Formula	Space group	Case	Theory	Result
intermetallic Pt2Sn3	P63/mmc	-	optB88-vdW	density of states N(E) averaged over approximately E_F ± 0.4 eV 0.376 states/eV per atom
TiMoSi2C4	P3m1	neutral Va_Si defect (site 2 of 2), 32-atom cell	r2SCAN	density of states N(E) averaged over approximately E_F ± 0.4 eV 0.242 states/eV per atom
intermetallic TiPt7	C2/m	-	HSE06	density of states N(E) averaged over approximately E_F ± 0.4 eV 0.605 states/eV per atom
ordered Sn0.6Ge0.4	Cm	neutral Va_Sn defect (site 1 of 6), 30-atom cell	PBEsol	density of states N(E) averaged over approximately E_F ± 0.4 eV 0.290 states/eV per atom
TaSe3 (tantalum triselenide)	P21/m	-	HSE12s	density of states N(E) averaged over approximately E_F ± 0.4 eV 0.130 states/eV per atom
intermetallic MoCr2	P63/mmc	neutral Cr_Mo defect, 36-atom cell	PBEsol	density of states N(E) averaged over approximately E_F ± 0.4 eV 1.333 states/eV per atom; DOS spin polarization near E_F 1.20 %; net spin magnetization integrated over the cell 2.857 μ_B; maximum site-projected spin moment 1.795 μ_B
V3Mo8	C2/m	-	PBEsol	density of states N(E) averaged over approximately E_F ± 0.4 eV 0.574 states/eV per atom
niobium molybdenum selenide (NbMo3Se8)	P-6m2	As_Se defect (site 2 of 4), 1 in 24	rev-vdW-DF2	density of states N(E) averaged over approximately E_F ± 0.4 eV 0.369 states/eV per atom